Lu₄PtAuAg₂ (R3̄m) by DFT (PBEsol) → lattice constant a 4.883 Å, unit-cell parameter c 23.90 Å, volumetric mass density 13.20 g/cm^3, mean NN distance 2.954 Å
LaLuF₆ (P2/m), +2.4% uniaxial strain along [010], other dimensions held by DFT (PBE) → mean NN distance 2.273 Å, d_min(La–first shell) 2.242 Å, maximum first-shell La–neighbour separation r_max 2.480 Å
ZrFeGe₂ (Immm) by DFT (PBE) → max. atomic spin moment m_s 1.470 μB
Sr₂CaTi₃O₉ (P4/mmm), at 4.5 GPa by AM05 (remark: doubtful) → directional harmonic mean hole mass ⟨1/m_h*⟩⁻¹ 1.108 m0
Na₂MgGeO₄ (C2/m) by DFT (PBEsol) → d_min(Ge–first shell) 1.885 Å, maximum first-shell Ge–neighbour separation r_max 1.995 Å
In₃P₂Sb (P3m1) by DFT (PBEsol) → elastic modulus C44 22.81 GPa
PbFe₂ZrO₆ (R3), -1% uniaxial strain along [0001] by SevenNet-0 (machine-learned potential) → strain energy per atom 0.515 meV atom⁻¹, stress along the uniaxial loading direction (positive for tension) -1.315 GPa
WMo₂ (P3̄m1) by r2SCAN meta-GGA → DOS within ~0.2 eV of E_F 0.498 states/eV per atom, average Fermi velocity 8.088 10⁵ m/s